{"compound": "In5Sn2", "space_group": "C2/m", "system": "(001) surface, 22.1 Å film", "method": "DFT-PBEsol", "mean nearest-neighbour distance [Å]": 3.212, "slab thickness d between the centres of the outermost atoms [Å]": 20.63, "minimum atomic pair distance r_min [Å]": 3.144}
{"compound": "B5P2AsSb2", "space_group": "C2", "system": "(100) slab, 15.3 Å thick film", "method": "DFT-r2SCAN", "mean nearest-neighbour distance [Å]": 2.040, "slab thickness d between the centres of the outermost atoms [Å]": 15.09, "minimum atomic pair distance r_min [Å]": 1.864}